DFT results

HSE06 on r²SCAN+rVV10 geometries predicts that antipolar Pbca-ZrO2 with 12.5% of the host cations replaced by lanthanum and 3.12% of the oxygen sites left vacant to compensate (on a (111) polar-phase template at 0% epitaxial strain, in its own energetically favored orientation, one Zr28La4O62 quasirandom configuration) (remark: not checked against measurements; the polar phase is strongly distorted) has an offset of the highest occupied level from that of the polar Pca2_1 film, aligned at the anions of -0.02 eV and a lowest unoccupied level relative to that of the polar Pca21 film, aligned at the anions of -0.03 eV.

HSE06 on r²SCAN+rVV10 geometries gives polar Pca2₁ HfO2 containing Sc on 6.25% of cation sites together with compensating O-site vacancies on 1.56% of O sites (on a (111) polar-phase template at +2% epitaxial strain, in its own energetically favored orientation, one Hf30Sc2O63 quasirandom configuration) (remark: not checked against measurements) an offset of the highest occupied level from that of the polar Pca2_1 film, aligned at the anions of 0.00 eV and a lowest unoccupied level relative to that of the polar Pca21 film, aligned at the anions of 0.00 eV.